MEAM (force field) gives Ti5Co in P63/mmc (remark: doubtful: it relaxed to a cell whose proportions differ from the given one's by over 8%) a min. optical phonon freq. at Γ (imag. as negative) of 77.85 1/cm.

SevenNet-l3i5 (machine-learned potential) predicts that Nb5W4 in I4/mmm has a min. optical phonon freq. at Γ (imag. as negative) of 85.93 1/cm.